First-principles data

ScGe2SbSe5 (P3m1), +3% uniaxial strain along [1-100] by LDA (VWN) => computed Eg (direct) 0.604 eV
Si5 Sn1 (P3m1) by DFT-PBEsol => volume 22.2 Å^3/atom